DFT results

When Au4Pb (space group I4/mmm, no. 139) is calculated with hybrid DFT (HSE06), the calculated band gap E_g is 0.00 eV.
When Ta2IrAl5 (space group C2/m, no. 12) (+3.6% uniaxial strain parallel to [010]) is calculated with DFT (PBEsol), the volume per atom is 15.9 Å³/atom.
We ran PET-OMat-S+D3(BJ) (machine-learned potential) on Ba4Au2BiP (space group Pmmm) (remark: without LO-TO splitting) and found that its highest-frequency Γ mode without LO–TO splitting is 151 cm^-1.
When ordered Mg0.5Zn0.5O (space group Cm, no. 8) ((001)-plane biaxial strain: -0.8%) is calculated with PBEsol+D3 (remark: doubtful), the hole effective mass m_h* harmonically averaged over directions is 0.881 m_0.
We ran MS1 on MnP-type MoAs (space group Pnma) and found that its density of states within about 0.2 eV of the Fermi energy is 0.517 states/eV per atom.
When SrCoHgGa2 (space group P4/mmm, no. 123) is calculated with hybrid DFT (HSE06) (remark: doubtful: it includes the strain energy of another functional's geometry), the E_f is -0.17 eV per atom.
We ran PET-OMat-S (machine-learned potential) on V2CoNi3 (space group P4/mmm, no. 123) (remark: without LO-TO splitting) and found that its highest-frequency Γ mode without LO–TO splitting is 277 cm^-1.
We ran DFT (r2SCAN) on SrMnSO6 (space group P312, no. 149) and found that its elastic tensor component C33 is 170.8 GPa, its elastic tensor component C44 is 50.62 GPa, its max. atomic spin moment m_s is 2.594 μB, its ν (Hill average) is 0.286, its v_L (polycrystal) is 7.164 km/s and its shear sound speed (polycrystalline) is 3.919 km/s.
We ran MS-PBEl on CoPd5 (space group R32) (at 12 GPa) and found that its magnetic moment per atom is 0.67 μB/atom.
When Sc2S2Se (space group Immm, no. 71) is calculated with DFT (r2SCAN), the average electron effective mass is 0.49 m_0.
When Zr6SiAs2 (space group P-62m, no. 189) is calculated with r2SCAN+D3(BJ)+SOC, the E_f is -1.03 eV per atom.
When CdHg3STe3 (space group Amm2) (on the lattice of MgHg3STe3) is calculated with DFT (r2SCAN), the mean nearest-neighbour (NN) spacing is 2.696 Å and the average of the 4 shortest interatomic distances from the Cd site is 2.781 Å.
We ran MACE-MPA-0 (machine-learned potential) on ordered Y2Se0.5Te2.5 (space group C2/m, no. 12) (+2.4% biaxial strain in (010), no Poisson relaxation) and found that its ΔE vs. the undeformed cell is 8.227 meV per atom and its mean in-plane normal stress in the tension-positive convention is 1.502 GPa.
Measurements on TiO2 (rutile, P42/mnm) find a density of 4.3 g/cm³ (specific gravity). We ran DFT (r2SCAN) on titanium dioxide (TiO2) (space group P6_3/mmc, no. 194) and found that its mass density is 1.815 g/cm3, its mean nearest-neighbour (NN) spacing is 1.810 Å, its unit-cell edge length a is 5.915 Å, its lattice constant c is 9.643 Å and its average of the 4 shortest interatomic distances from the Ti site is 1.810 Å.
We ran r2SCAN+D3(BJ) on C2I4O2Pt2 (space group C2/c, no. 15) and found that its volume per atom is 28.9 Å³/atom.
When In2SnAs (space group P6_3/mmc, no. 194) is calculated with optPBE-vdW, the density of states within about 0.2 eV of the Fermi energy is 0.473 states/eV per atom.